DFT results

## vapor-phase conversion of SiH3N(CH3)2 and SnCl4 into SiH2ClN(CH3)2 and SnHCl3 by exchange of ligands
ωB97X-D3(BJ) results
d(Si-H) for the reacting bond of reactant 1: 1.49 Å
Mayer bond order of the first reactant's reacting silicon–hydrogen bond: 0.95
Hirshfeld partial charge on the Si atom of the first reactant: 0.34 e
length of the tin–chlorine bond that reacts in the second reactant: 2.28 Å
Mayer's bond order for the reacting tin-chlorine bond in the second-listed reactant: 1.04
q_Hirshfeld(Sn) in reactant 2: 0.56 e

## second intermediate in the aqueous oxidation of the Si-H bond of SiH2(NH2)-H (a cluster model of hydrogen-rich nitride or polysilazane) by HO2⁻, 3 further explicit waters, etchant at 1 mol/L, multistep oxidation; at this point: adduct
B3LYP-D4/C-PCM results
Si(central)–H(leaving) bond length: 1.489 Å
length of the new Si-O bond: 1.744 Å
bond angle between the newly attached and departing groups: 91 deg

## the gas-phase ligand exchange SiH2(CH3)2 + AlH3 → SiH3CH3 + AlH2(CH3)
ωB97X-D3(BJ) results
length of the newly formed Si–H bond in the first product: 1.49 Å
MBO(Si–H) for the new bond in the first product: 0.95
Hirshfeld charge of Si in the first product: 0.31 e
d(Al–C) of the new bond in the second product: 1.95 Å
MBO(Al–C) for the new bond in the second product: 1.07
q_Hirshfeld(Al) in product 2: 0.52 e

## the intermediate in the aqueous cleavage of the Si-H bond of Si(GeH3)3-H (a cluster model of SiGe) by F⁻ with NH4⁺, 3 further explicit waters, etchant at 1 mol/L, its parts already together, associative path; at this point: adduct
B3LYP-D4/C-PCM results
Si(central)–H(leaving) bond length: 1.490 Å
length of the new Si-F bond: 1.858 Å
bond angle between the newly attached and departing groups: 88 deg

## reactant complex of the gas-phase oxidative addition Ru(tmm)(CO)2 + SiHCl3 → RuH(SiCl3)(tmm)(CO)2, singlet; tmm: trimethylenemethane
ωB97X-D3(BJ) results
d(Si–H) for the bond broken by the reaction: 1.46 Å
Mayer bond order for the silicon–hydrogen bond that undergoes cleavage in the reaction: 0.95
Ru-Si bond distance (bond that forms during the reaction): 3.47 Å
Mayer bond order of the Ru–Si bond formed in the reaction: 0.04
Ru-H bond distance (bond that forms during the reaction): 3.39 Å
Mayer bond order of the Ru–H bond formed in the reaction: 0.00

## first transition state in the aqueous cleavage of the Si-H bond of SiH2(NH2)-H (a cluster model of hydrogen-rich nitride or polysilazane) by HF, 3 further explicit waters, etchant at 1 mol/L, associative path; at this point: Si-F forms
B3LYP-D4/C-PCM results
Si(central)–H(leaving) bond length: 1.469 Å
unsigned wavenumber of the imaginary mode: 86 cm-1
r(Si–F, forming): 2.499 Å
∠(forming bond, bond to LG): 77 deg

## first transition state in the aqueous cleavage of the Si-H bond of SiH-H on an edge of a ten-atom cage cut from silicon and capped with H, as on a (100) face (a cluster model of silicon) by water (helped by NH3), 3 further explicit waters, etchant at 1 mol/L, associative path; at this point: Si-O forms and H transfer
B3LYP-D4/C-PCM results
Si(central)–H(leaving) bond length: 1.483 Å
unsigned wavenumber of the imaginary mode: 156 cm-1
r(Si–O, forming): 2.419 Å
∠(forming bond, bond to LG): 80 deg

## second transition state in the aqueous oxidation of the Si-H bond of Si(OH)3-H by ClO⁻, 3 further explicit waters, etchant at 1 mol/L, multistep oxidation; at this point: H-O forms, Si-H breaks and O-Cl breaks
B3LYP-D4/C-PCM results
Si(central)–H(leaving) bond length: 1.586 Å
unsigned wavenumber of the imaginary mode: 428 cm-1